DFT results

Compound & Space group & Theory & Remark & Formation energy [eV/atom] \\
\hline
SrCaSn2O6 & P4/mmm & MACE-MPA-0 (machine-learned potential) & - & -2.28 \\
Pb$_{3}$Cu$_{2}$SSe$_{4}$ & R3m, #160 & PBEsol & - & -0.28 \\
ordered AlP$_{0.375}$Sb$_{0.625}$ & P3m1, #156 & PBEsol & - & -0.20 \\
Ba3Au2Zn2P4 & P-3m1 & HSE06 & doubtful: it includes the strain energy of another functional's geometry & -0.86 \\
Cs$_{2}$SeCl$_{2}$Br$_{4}$ & I4/mmm, #139 & PET-OMat-S+D3(BJ) (machine-learned potential) & - & -1.34 \\
BaSb$_{5}$O$_{8}$ & P4/m, #83 & HSE06 & doubtful: it includes the strain energy of another functional's geometry & -1.21 \\
In3Co3V2O14 & Cm & PBE+U & - & -1.69 \\
yttrium indium gallium arsenide (Y$_{2}$InGa$_{2}$As$_{5}$) & I4mm, #107 & MACE-MPA-0 (machine-learned potential) & - & -0.56 \\